DFT results

## Ti5RuFe4 (P4/mmm), +2.4% uniaxial strain along [110]
DFT-LDA results
density of states within about 0.2 eV of the Fermi level: 0.381 states/eV per atom

## Li2AuBi (Cmcm, orthorhombic)
r²SCAN results
density of states within about 0.2 eV of the Fermi level: 0.072 states/eV per atom

## V5Pb (Cmmm, orthorhombic)
rVV10 results
density of states within about 0.2 eV of the Fermi level: 0.947 states/eV per atom

## PtNiF2 (R-3m), +3.6% biaxial strain in the (0001) plane
rev-vdW-DF2 results
density of states within about 0.2 eV of the Fermi level: 0.898 states/eV per atom
mean Fermi velocity: 2.227 10⁵ m/s
spin polarisation near the Fermi level: -7.50 %
largest spin moment on one atom: 1.613 μB
energy relative to the unstrained cell: 20.54 meV/atom
mean in-plane stress, positive in tension: 6.171 GPa

## CaAu4Sn (F-43m, cubic)
HSE results
density of states within about 0.2 eV of the Fermi level: 0.158 states/eV per atom

## TaCu (P4/nmm, tetragonal)
DFT-LDA results
density of states within about 0.2 eV of the Fermi level: 0.770 states/eV per atom
mean Fermi velocity: 4.515 10⁵ m/s

## Mo4Cu3 (Fmmm), +3.6% uniaxial strain along [001]
HSE results
density of states within about 0.2 eV of the Fermi level: 0.588 states/eV per atom

## HfCo5 (F-43m, cubic)
optB86b-vdW results
density of states within about 0.2 eV of the Fermi level: 1.358 states/eV per atom
spin polarisation near the Fermi level: -71.52 %
largest spin moment on one atom: 1.620 μB

## CePt2Al3 (P6/mmm)
LDA+SOC results
density of states within about 0.2 eV of the Fermi level: 1.214 states/eV per atom

## ZrNi3Ge2Si2 (Pm)
r²SCAN+rVV10 results
density of states within about 0.2 eV of the Fermi level: 0.374 states/eV per atom

## BaIn6Si2 (P4/mmm, tetragonal), on the lattice of BaIn6Al2
GGA-PBEsol results
density of states within about 0.2 eV of the Fermi level: 0.513 states/eV per atom

## V2MoC2 (Cmc21)
MS-B86bl results
density of states within about 0.2 eV of the Fermi level: 0.547 states/eV per atom

## ordered Zr2Co2Al0.5In0.5 (C2/m, monoclinic)
GGA-PBEsol results
density of states within about 0.2 eV of the Fermi level: 0.953 states/eV per atom

## C49 zirconium disilicide
MVS results
density of states within about 0.2 eV of the Fermi level: 0.221 states/eV per atom

## Hg2SnS2Te (P3m1, trigonal)
HSE results
density of states within about 0.2 eV of the Fermi level: 0.202 states/eV per atom

## Sc2MnCuPb4 (Amm2, orthorhombic)
r²SCAN results
density of states within about 0.2 eV of the Fermi level: 0.557 states/eV per atom
spin polarisation near the Fermi level: -13.37 %
largest spin moment on one atom: 3.762 μB

## Hf6NiBi2 (P-62m, hexagonal)
r²SCAN results
density of states within about 0.2 eV of the Fermi level: 0.561 states/eV per atom

## MgAu2Ga (Fm-3m, cubic), +2.4% biaxial strain in the (001) plane
PBEsol+SOC results
density of states within about 0.2 eV of the Fermi level: 0.292 states/eV per atom

## CePtSi (I41md)
OFR2 results
density of states within about 0.2 eV of the Fermi level: 1.660 states/eV per atom

## AgNiS2 (P63/mmc), +2.25% biaxial strain in the (0001) plane
GGA-PBEsol results
density of states within about 0.2 eV of the Fermi level: 0.642 states/eV per atom
energy relative to the unstrained cell: 7.171 meV/atom
mean in-plane stress, positive in tension: 3.025 GPa

## NaCu3Se2 (R-3m)
GGA-PBEsol results
density of states within about 0.2 eV of the Fermi level: 0.214 states/eV per atom

## Ta3RhFe2Al3 (P-62m), on the lattice of Hf3RhFe2Al3
r²SCAN results
density of states within about 0.2 eV of the Fermi level: 0.571 states/eV per atom
spin polarisation near the Fermi level: -2.05 %
shear modulus (Hill average): 62.05 GPa
Young's modulus (Hill average): 157.8 GPa
elastic constant C11: 189.2 GPa
elastic constant C12: 60.21 GPa

## TiNb3Ga4 (Pmm2, orthorhombic), +3% biaxial strain in the (001) plane
r²SCAN+SOC results
density of states within about 0.2 eV of the Fermi level: 0.447 states/eV per atom

## Ta4AuC2Sb (P-6m2, hexagonal)
MS-PBEl results
density of states within about 0.2 eV of the Fermi level: 0.288 states/eV per atom

## YPt2Sn (P6_3/mmc, hexagonal), +3% uniaxial strain along [1-100]
MS-PBEl results
density of states within about 0.2 eV of the Fermi level: 0.449 states/eV per atom

## BaPt3Si (P4/nmm, tetragonal)
PBEsol+SOC results
density of states within about 0.2 eV of the Fermi level: 0.268 states/eV per atom

## SnTiSe3Te (Cm)
HSE results
density of states within about 0.2 eV of the Fermi level: 0.118 states/eV per atom

## YSn2 (I4_1/amd, tetragonal)
r²SCAN results
density of states within about 0.2 eV of the Fermi level: 0.458 states/eV per atom

## ordered Ge0.5Sn0.5PbC (I-4m2, tetragonal)
rVV10 results
density of states within about 0.2 eV of the Fermi level: 0.417 states/eV per atom

## Co3Pt (I4/mmm, tetragonal), -1.5% uniaxial strain along [001]
GGA-PBEsol results
density of states within about 0.2 eV of the Fermi level: 1.131 states/eV per atom
spin polarisation near the Fermi level: -68.30 %
largest spin moment on one atom: 1.744 μB
magnetocrystalline anisotropy (positive for an easy axis): -0.034 meV/atom
magnetocrystalline anisotropy per volume (positive for an easy axis): -0.465 MJ/m³
orbital moment of the most magnetic element: 0.066 μB
measured: unstrained Co3Pt (hcp, P63/mmc): magnetic anisotropy constant = 2 MJ/m³ (uniaxial Ku, rounded to one digit)

## BaAuAg (C2/m), -2.25% uniaxial strain along [100]
vdW-DF-C09 results
density of states within about 0.2 eV of the Fermi level: 0.395 states/eV per atom

## InGeBi (Cm, monoclinic)
r²SCAN results
density of states within about 0.2 eV of the Fermi level: 0.413 states/eV per atom